compound	space group	theory	remark	result
Si4SO7	R3	DFT (PBEsol)	-	hole mass (harmonic mean over directions) 1.321 m_e
trigonal FeAcLiH6	P3m1	r2SCAN meta-GGA	doubtful	hole mass (harmonic mean over directions) 7.098 m_e
Re2AlGaSi2	I-4m2	TASK	doubtful	hole mass (harmonic mean over directions) 0.255 m_e
MgGeN2	R-3m	r2SCAN meta-GGA	-	hole mass (harmonic mean over directions) 0.685 m_e; shear modulus (Hill average) 162.4 GPa; Young's modulus (Hill average) 386.9 GPa; elastic constant C11 484.2 GPa; elastic constant C12 119.4 GPa